{"compound": "low-density amorphous InGaZnO4 (4.75 g/cm³)", "system": "O atom (bonded to 1 In, 1 Ga and 1 Zn; 3.61 Å from the defect) at interstitial H (charge -1; as a hydroxyl; nearest metals Ga at 2.4 Å, Zn at 2.5 Å, In at 2.5 Å, Zn at 3.0 Å and In at 3.0 Å)", "method": "HSE06 on r2SCAN geometries", "remark": "such values missed their lab check; a learned potential made the glass; it may ionize in a larger cell; metals trap two of the electrons, and in HSE06 such forms are almost never as stable as charge +1", "quadrupole coupling C_Q of ¹⁷O [MHz]": 5.04}